amorphous HfO2 with 6.7 OH per nm², carrying the product of O-H* + RuCpEt(CO)2 → O-RuEt(CO)2* + CpH, reaction RuEt(CO)2* + H2 → RuH(CO)2* + C2H6, 1.19 nm² periodic slab, gas held at 10 Pa by transition-state theory on ωB97M-V//r²SCAN+rVV10 (remark: not checked against measurements; one patch of a glass that a learned potential made; the precursor's own reaction is doubtful) → log10 of the back-reaction rate constant in s⁻¹ at 250 °C 2.0, log10 of the reactive sticking coefficient at 250 °C -6.1
clean TiN(100), dicarbonyl(methylcyclopentadienyl)(nitrosyl)molybdenum adsorbed on a full inhibitor layer of aniline (bound by aniline → C6H6N* + ½ H2; 4.5 per nm²), less one molecule per cell,, lateral cell area: 1.78 nm² by optB88-vdW//r²SCAN+rVV10 (remark: not checked against measurements; its electronic state is in doubt) → E_ads of the molecule (negative = bound) -0.94 eV
dried amorphous SiO2 surface exposing strained Si sites (free OH density 1.4 nm⁻²), reaction C6H6N* + H2 → aniline + H* at a full inhibitor layer of aniline (bound by aniline → C6H6N* + H*; 1.4 per nm²), lateral cell area: 1.45 nm² by HSE06-D3(BJ)//r²SCAN+rVV10 (remark: r2SCAN+rVV10 missed its lab check on layers' densities and losses; a higher saddle may lie on the way; a lower path may exist; one patch of a glass that a learned potential made; the slab has a lower form) → activation energy Ea referenced to the adsorbed state 2.31 eV, ΔETS (vs. separated reactants) 2.23 eV